First-principles data

Task: estimate the DFT-r2SCAN result for SnNbF6 (space group C2/m).
Answer: sizes of spin moments (with spin-orbit coupling, Nb) 0.49 μB and net spin moment (with spin-orbit coupling) 1.00 μB per formula unit

Task: estimate the DFT-r2SCAN result for Rb3PbF6 (space group P21/c).
Answer: sizes of spin moments (with spin-orbit coupling, Pb) 0.18 μB

Q: What does DFT-r2SCAN give for AcAlIrO6 (space group P312)?
A: The sizes of spin moments (with spin-orbit coupling, Ir) is 1.06 μB and the sizes of spin moments (with spin-orbit coupling, O) is 0.16 μB.

Task: estimate the DFT-r2SCAN result for Pb2NpTeO8 (space group P21/c).
Answer: sizes of spin moments (with spin-orbit coupling, Np) 0.78 μB and net spin moment (with spin-orbit coupling) 0.93 μB per formula unit

Q: What does DFT-r2SCAN give for MnPt3Ga2 (space group C2/m)?
A: The sizes of spin moments (with spin-orbit coupling, Mn) is 3.98 μB.

Q: What does r2SCAN+rVV10 give for Na2AcPuSe4 (space group P2/m)?
A: The sizes of spin moments (with spin-orbit coupling, Pu) is 4.67 μB and the net spin moment (with spin-orbit coupling) is 4.86 μB per formula unit.

Task: estimate the DFT-r2SCAN result for Rb3Pa2O5F2 (space group I4/mmm).
Answer: sizes of spin moments (with spin-orbit coupling, Pa) 0.34 μB and net spin moment (with spin-orbit coupling) 0.87 μB per formula unit

Task: estimate the DFT-r2SCAN result for MnAu14In (space group Amm2).
Answer: sizes of spin moments (with spin-orbit coupling, Mn) 4.32 μB

Q: What does r2SCAN+rVV10 give for Cs2NpBr6 (space group Fm-3m)?
A: The sizes of spin moments (with spin-orbit coupling, Np) is 2.82 μB.

Q: What does r2SCAN+U+rVV10 give for MgMn5I12 (space group C2/m)?
A: The sizes of spin moments (with spin-orbit coupling, Mn) is 4.63 μB and the net spin moment (with spin-orbit coupling) is 5.00 μB per formula unit.

Task: estimate the r2SCAN+rVV10 result for K2UGeTe4 (space group P2/m).
Answer: sizes of spin moments (with spin-orbit coupling, U) 2.02 μB

Q: What does r2SCAN+rVV10 give for RbPuGeS3 (space group P21/m)?
A: The sizes of spin moments (with spin-orbit coupling, Pu) is 4.51 μB and the net spin moment (with spin-orbit coupling) is 4.84 μB per formula unit.

Task: estimate the DFT-r2SCAN result for KAmHP3O10 (space group P-1).
Answer: sizes of spin moments (with spin-orbit coupling, Am) 5.31 μB and net spin moment (with spin-orbit coupling) 5.84 μB per formula unit

Q: What does r2SCAN+rVV10 give for RaMn2As2 (space group I4/mmm)?
A: The sizes of spin moments (with spin-orbit coupling, Mn) is 3.94 μB.

Task: estimate the r2SCAN+rVV10 result for YbUTe4 (space group Imm2).
Answer: sizes of spin moments (with spin-orbit coupling, Yb) 0.29 μB and sizes of spin moments (with spin-orbit coupling, U) 1.95 μB

Task: estimate the DFT-r2SCAN result for LaV2Ir2 (space group I4/mmm).
Answer: sizes of spin moments (with spin-orbit coupling, V) 0.81 μB